[HSE] Sn2Ge5C in Pm, Sn_i^{0} center, 32 atoms per supercell: density of states within about 0.4 eV of the Fermi energy = 0.148 states/eV per atom
[SG4] In7AlSb8 in P1, Mg_In center (site 7 of 7), sublattice concentration 1/14 (remark: doubtful): ΔE_sub = -0.04 eV
[r²SCAN] GeSi2(100) surface in I4_1/amd, 7.8 Å layer with hydrogen surface passivation: conduction band minimum below the vacuum level = 3.32 eV
[r²SCAN] ZrCoCuSi2 in F222: density of states within about 0.4 eV of the Fermi energy = 0.640 states/eV per atom
[r²SCAN+D3(BJ)] MgSc4C2S(11-20) surface in P-6m2, 8.4 Å thick: density of states within about 0.2 eV of the Fermi energy = 0.460 states/eV per atom
[AM05] La2RuNi3Si4 in P-4m2, Cu_Ru center, sublattice concentration 1/4: density of states within about 0.4 eV of the Fermi energy = 0.542 states/eV per atom
[r²SCAN] SrIrZn2 in R-3m, (11-20) surface, 8.6 Å film: average distance from each atom to its closest neighbor = 2.651 Å, slab thickness between the outermost nuclei = 6.684 Å, min. internuclear distance = 2.469 Å
[LDA] Cs2CaMnF6 in Fm-3m, Vac_Cs^{0} center, 30 atoms per supercell: computed largest energy gap near the Fermi level = 2.461 eV, computed energy gap between occupied and unoccupied states = 0.000 eV
[HSE] Pd3Sn(100) surface in I4/mmm, 4.1 Å thick: density of states within about 0.2 eV of the Fermi energy = 0.335 states/eV per atom
[AM05] Ge11SiC4 in Pm, Vac_Ge^{0} center (site 5 of 11), 48-atom supercell, referenced to the pure elements (remark: doubtful: it includes the strain energy of another functional's geometry): defect formation enthalpy ΔH_f = -0.14 eV
[SevenNet-0 (machine-learned potential)] Ce4TeSe3F4 in I4mm: polycrystalline transverse sound velocity = 2.025 km s⁻¹, Debye temperature (elastic) = 244.3 K
[HSEsol] ZrPd5Zn4 in P4/mmm, (110) surface, 8.5 Å film (remark: doubtful: it includes the strain energy of another functional's geometry): E_surf = 1.57 J/m²
[GGA-PBEsol] AlB2-type TiB2 in P6/mmm, Sr_Ti center, sublattice concentration 1/8: density of states within about 0.4 eV of the Fermi energy = 0.188 states/eV per atom
[GAM] K2Li2ThS4(010) surface in C2/m, 8.2 Å thick: ionization energy = 4.40 eV
[HSE] CoCrAs2 in Pmn2_1: net magnetic moment μ = 0.88 Bohr magnetons per atom
[r²SCAN] TaV5Nb in P-1: cell volume per atom = 14.7 Å3/atom
[r²SCAN] Mg5Sc6Al in Cmmm, Ag substituting for Mg (next to 6 Mg and 8 Sc), 1 in 15: cell parameter a = 5.009 Å, cell parameter along the b axis = 15.05 Å, unit-cell edge length c = 7.076 Å, mean dopant-site bond length (CN = 14) = 3.275 Å, lattice volume change on a per-atom basis = -1.063 %
[HSE12] TaSnS3Se in P3m1, Pb_Sn center, sublattice concentration 1/4: density of states within about 0.4 eV of the Fermi energy = 0.247 states/eV per atom
[PET-OMat-S (machine-learned potential)] InAl3Sb3As in P1: cell volume per atom = 29.9 Å3/atom
[GGA-PBEsol] Ba2CoMoO6 in Fm-3m, V substituting for Mo, 1 in 4: density of states within about 0.4 eV of the Fermi energy = 0.358 states/eV per atom, spin polarisation near the Fermi level = -75.17 %, M_tot per cell = 12.99 μB, maximum spin magnetic moment on a single atom = 2.676 μB
[LDA] BaCuSi in P-6m2, (11-20) surface, 6.2 Å film: electron work function = 2.97 eV
[r²SCAN+SOC] Ir2ZnGa in Fm-3m, Sn_Ga center, sublattice concentration 1/8 (remark: doubtful: it includes the strain energy of another functional's geometry): ΔE_sub = 0.73 eV
[HSE] RhCo8 in I4/mmm, (100) surface, 11.2 Å film: density of states within about 0.2 eV of the Fermi energy = 0.295 states/eV per atom, spin polarisation near the Fermi level = -35.13 %, maximum spin magnetic moment on a single atom = 2.166 μB
[r²SCAN] Ta2Co in I4/mcm, Pb_Co center, sublattice concentration 1/8: density of states within about 0.4 eV of the Fermi energy = 0.864 states/eV per atom
[LDA] Ag3Al5 in P2/m: density of states within about 0.4 eV of the Fermi energy = 0.303 states/eV per atom
[OFR2] ZnV2O6 in Amm2 (remark: doubtful): hole conductivity effective mass (directional harmonic mean) = 1.711 m_0
[LDA] Ba2TlPCl2 in P-6m2, (11-20) surface, 8.9 Å film (remark: doubtful: it includes the strain energy of another functional's geometry): E_surf = 0.43 J/m²
[r²SCAN] LaPt3Al2 in Cmcm, La_i^{0} center, 24 atoms per supercell: density of states within about 0.4 eV of the Fermi energy = 0.423 states/eV per atom
[r²SCAN] PdSnS(010) surface in Pca2_1, 6.1 Å thick: computed E_gap = 0.00 eV
[GGA-PBEsol] Y2Pd2Al in P4/mbm: density of states within about 0.4 eV of the Fermi energy = 0.659 states/eV per atom
[SOGGA] ZrNiAuAl in P-3m1: density of states within about 0.2 eV of the Fermi energy = 0.510 states/eV per atom
[optPBE-vdW] RhCo2(001) surface in P4/nmm, 10.4 Å thick: net magnetic moment μ = 1.34 Bohr magnetons per atom